rev-vdW-DF2 gives the band of the up-and-down vibration of H bonded to three Ir (one mode per cell) at the reacting site after the step SiHMe3 → SiMe3* + H* on bare Ir(111) surface (in-plane cell area of 1.0 nm²) (remark: not checked against measurements; the product may have lower forms) an infrared intensity (per cell, field normal to the surface) of 0.0 km/mol.
r2SCAN on HSE06 geometries gives an Au dopant on a Ge site (AuGe) in argutite (GeO2) (charge 0, spin 1/2, about C2h symmetry, nucleus: Au with 6 O at 1.96 to 2.10 Å, part of the defect and with the most spin) (remark: transition-metal guests' couplings missed their lab check; the orbital term is left out, and may be large) an isotropic ¹⁹⁷Au hyperfine coupling a of -103 MHz and an axial ¹⁹⁷Au hyperfine coupling b (A∥ = a + 2b) of 18.9 MHz.
rev-vdW-DF2 predicts that the reaction HCHO* → CH2* + O* on Co/Si-terminated CoSi2(110) has a C-O distance in the transition state (breaking bond) of 1.84 Å, a magnitude of the transition state's imaginary frequency (rigid slab) of 386 cm-1, a net Bader charge on the adsorbate in the transition state of -1.46 e and a zero-point correction to the forward barrier of -0.07 eV.
G0W0@ωB97X-D3(BJ)//ωB97X-D3(BJ) predicts that gaseous Te(SiH3)Cl (name: chloro(silyl)tellurium) has a binding energy of occupied level 1 (counted from the highest, with levels of like energy grouped) of 8.6 eV.
binary-encounter-Bethe (BEB) theory on G0W0 levels//ωB97X-D3(BJ) predicts that gaseous YCl3(py) (name: trichloro(pyridine)yttrium) (remark: not checked against measurements) has a total electron-impact ionization cross section at 100 eV of 26.4 Å², a total electron-impact ionization cross section at 200 eV of 20.6 Å², a total electron-impact ionization cross section at 500 eV of 11.9 Å² and a total electron-impact ionization cross section at 1000 eV of 7.20 Å².
LAK on r2SCAN geometries gives an In atom (bonded to 6 O and 1 H; to 6 O without the defect; 2.24 Å from the defect) at interstitial H (charge -1; as H on metal; nearest metals In at 1.8 Å, In at 2.2 Å, In at 2.8 Å, In at 3.0 Å and In at 3.3 Å) in amorphous In-Zn-O with In:Zn = 5:1 (remark: such values missed their lab check, which had only other elements; a learned potential made the glass; the structure isn't a minimum in HSE06; usually not the lowest form at this charge) a quadrupole coupling C_Q of ¹¹⁵In of -260 MHz.
HSE06 predicts that a B dopant on an O site (BO) in HfO2 [P42/nmc] (using elemental reference phases for the atomic chemical potentials) (remark: an unsure finite-size correction; not checked against measurements) has a formation energy with Fermi level in mid gap of 1.07 eV.
r2SCAN on HSE06 geometries gives the Zr-Hf pair (ZrAl–HfAl) in α-Al2O3 (charge -1, spin 1/2, about C1 symmetry, nucleus: Al with 6 O at 1.74 to 2.06 Å, 3.33 Å from the atom with the most spin, mean of 2 alike) (remark: the isotropic part lacks core polarization) an isotropic ²⁷Al hyperfine coupling a of 19.2 MHz and an axial ²⁷Al hyperfine coupling b (A∥ = a + 2b) of 1.11 MHz.
LDA gives polar orthorhombic (Pca21) HfO2 with Er on 6.25% of the cation sites and compensating vacancies on 1.56% of the O sites ((111) film at -2% biaxial strain, one quasi-random Hf30Er2O63 cell, uniform polarization reversal with the polar and spacer layers swapping roles) (remark: the same calculation in r2SCAN+rVV10 missed its lab check; real films switch at far lower fields) an intrinsic coercive field from the path's steepest slope (forward) of 11.5 MV/cm and an intrinsic coercive field from the path's steepest slope (backward) of 9.9 MV/cm.
r2SCAN gives Al on Si's site next to vanadium (V, which isn't a vacancy) on Si's site in 4H-SiC [P63mc] (in its lowest form at each charge) (remark: not checked against measurements) a transition level above valence band (0/-1) of 1.43 eV, a pressure coefficient of the transition level's height above the valence band (0/-1) of 12 meV/GPa and a pressure coefficient of the transition level's depth below the conduction band (0/-1) of -10 meV/GPa.
r2SCAN molecular dynamics gives one impact of a neutral 25 eV Ar atom on Si(111) fully capped with H on top Si sites, 5.2 nm⁻² of which have been exchanged for Cl (0° incidence (along the normal), aimed 0.1 Å from the top Si atom, passing an H 1.5 Å above the top at 0.10 Å and an Si at the top at 0.10 Å, slab temperature 0 K, depths from the uppermost host atom, positive into the slab) (remark: one trajectory, not a mean) a depth of the projectile (at 1.2 fs) of -4.44 Å, a depth of the projectile (at 7.1 fs) of -3.79 Å, a depth of the projectile (at 13 fs) of -3.15 Å, a depth of the projectile (at 19 fs) of -2.53 Å, a depth of the projectile (at 22.2 fs) of -2.23 Å and a depth of the projectile (at 26.2 fs) of -1.91 Å.
PBE0-D3(BJ) on r2SCAN+rVV10 geometries predicts that the reaction Ge-Se + CH3OH → Ge-OCH3 + H-Se of one molecule with one Ge-Se bond in amorphous GeSe (mean over 3 typical bonds) (remark: barely checked against measurements; a learned potential made the glass; probably about 0.2 eV too low, to judge by coupled cluster on molecules; many such bonds gave no path; at some sites a higher saddle may lie on the way; at some sites it includes a lasting rearrangement of the glass) has a transition-state energy (relative to the free gas and the empty glass) of 2.40 eV.
HSE06-D3(BJ) on r2SCAN+rVV10 geometries gives one O2 molecule on free-standing graphene with an O_4V_2 defect (a divacancy whose 4 rim atoms are O) (remark: r2SCAN+rVV10 missed its lab check on the few such cases measured; may not be converged; one such state, which may not be the lowest) an energy relative to the free gas (chemisorbed) of 0.59 eV.
r2SCAN gives an O atom (bonded to 2 In and 2 Zn; 3.60 Å from the defect) at an O vacancy with one H 2.1 Å away (charge -1; as H on metal; the missing O was bonded to 2 In and 2 Zn; the metals nearest to the vacant site are Zn at 1.7 Å, In at 2.0 Å, Zn at 2.3 Å, In at 2.6 Å and Zn at 2.6 Å) in amorphous In-Zn-O with In:Zn = 1:3 (remark: such values missed their lab check; a learned potential made the glass; it may ionize in a larger cell; metals trap two of the electrons, and in HSE06 such forms are almost never as stable as charge +1; the sign means little, as η is near 1) a quadrupole coupling C_Q of ¹⁷O of -2.42 MHz and a field-gradient asymmetry η of 0.98.
optB88-vdW//rev-vdW-DF2 predicts that adsorbed NH on Al/Cu-terminated θ-CuAl2(101) (in-plane cell area 1.41 nm²) (remark: not checked against measurements; the surface itself rearranges) has a mean formation energy per adsorbate (10.7 per nm², against NH3(g) and H2(g)) of -0.90 eV and a mean formation energy per adsorbate (12.8 per nm², against NH3(g) and H2(g)) of -0.87 eV.
r2SCAN gives V at the Σ19 (116)[1-10] symmetric tilt grain boundary in bcc Mo (substituting for Mo 0.9 Å from the boundary plane, one solute atom per 0.61 nm²) (remark: this method missed its lab check) a segregation energy from a substitutional site in bulk Mo (negative if bound) of -0.12 eV.
r2SCAN predicts that a Re dopant on an Al site (ReAl) in wurtzite AlN [P63mc] (charge state +4) (remark: such values missed their lab check, which had only other elements) has an initial-state Al 2p binding-energy shift from the perfect crystal (mean over 7 atoms 3.2 Å from the defect's centre, the lower in value of 2 sorts there) of 2.15 eV and an initial-state Al 2p binding-energy shift from the perfect crystal (mean over 5 atoms 3.2 Å from the defect's centre, the higher in value of 2 sorts there) of 2.20 eV.
HSE06 ΔSCF on r2SCAN+rVV10 geometries predicts that a C atom (in CH5O3Si; bonded to 3 H and Si) of the adsorbed product of the step O-SiH2Me* + O3 → O-SiHMe(OOOH)* (earlier: SiH3Me binds at O-H and loses H as H2) on α-cristobalite SiO2(101) with 4.9 Q³ silanols/nm² (surface coverage 0.61 nm⁻²) (remark: not checked against measurements; the product may have lower forms) has a core-level C 1s binding-energy shift (relative to C bonded to 3 H and Si in gaseous SiH3Me) of -0.50 eV.
G0W0@ωB97X-D3(BJ)//ωB97X-D3(BJ) predicts that gaseous SnCl3(hfac) (name: trichloro(hexafluoroacetylacetonato)tin) (remark: not checked against measurements) has a binding energy of occupied level 32 (counted from the highest, with levels of like energy grouped) of 26.7 eV, a binding energy of occupied level 33 (counted from the highest, with levels of like energy grouped) of 33.9 eV and a binding energy of occupied level 34 (counted from the highest, with levels of like energy grouped) of 39.0 eV.
detailed balance with unit sticking on rev-vdW-DF2 predicts that HCl adsorbed on the Al/Ru termination of RuAl(110) (remark: this method missed its lab check on binding energies) has a log10 of the desorption rate constant in s⁻¹ (200 °C) of 10.4, a log10 of the desorption rate constant in s⁻¹ (300 °C) of 11.0 and a log10 of the desorption rate constant in s⁻¹ (400 °C) of 11.4.
PBEsol gives the band of the Sn-O stretch of OH bonded to Sn (one mode per cell) at the reacting site after the step O-SnMe3* + H2O → O-SnMe2(OH)* + CH4 (earlier: SnMe4 binds at O-H and loses Me as CH4) on amorphous InGaZnO4 surface carrying 6.9 × 10¹⁴ OH/cm² (in-plane cell area of 1.2 nm²) (remark: such values missed their lab check in r2SCAN+rVV10; one small patch, and a learned potential made the glass; another conformer than in r2SCAN+rVV10; the product may have lower forms) a harmonic wavenumber of 582 cm-1.
HSE06 on r2SCAN geometries predicts that Co interstitial in a-As2Se3 (total charge +3, EF halfway between the band edges, sample mean over cells with the metal at each cell's lowest-energy site) (remark: not checked against measurements; a learned potential made the glass; charge or spin leaves the guest in some cells; an electronic state is unsure; the guest binds to a flaw of the glass in some cells; this method may prefer other sites) has a solution energy (against a free Co atom) of -1.97 eV.
r2SCAN gives an In atom (bonded to 5 O; 3.94 Å from the defect) at interstitial H (charge -1; as H on metal; nearest metals Zn at 1.6 Å, Zn at 1.8 Å, Zn at 2.2 Å, Zn at 3.3 Å and Zn at 3.3 Å) in amorphous In-Zn-O with In:Zn = 1:5 (remark: not checked against measurements; a learned potential made the glass; usually not the lowest form at this charge; includes a lasting rearrangement of the glass; without the cell's charged background, about 0.2 eV higher per unit of positive charge; with the core hole its sign may differ) an initial-state In 1s binding-energy shift (relative to its element's mean in the defect-free film) of 0.33 eV and an initial-state In 1s binding-energy shift (relative to the same atom without the defect) of -0.06 eV.
RPBE predicts that a single Na adatom on Ni(100) has a distance to the nearest Ni atom (at the easiest hop's saddle) of 2.81 Å, a height above the clean surface's outermost atom (at the easiest hop's saddle) of 2.46 Å, a Bader charge (at the easiest hop's saddle) of 0.80 e and a magnitude of its Hirshfeld spin moment (at the easiest hop's saddle) of 0.05 μB.